First-principles data

K8TiP4 (Fd-3m, No. 227)
functional: r2SCAN+rVV10
formation energy: -0.58 eV per atom

ordered CaMg0.5Zn1.5 (P6_3/mmc, No. 194)
functional: r2SCAN
formation energy: -0.23 eV per atom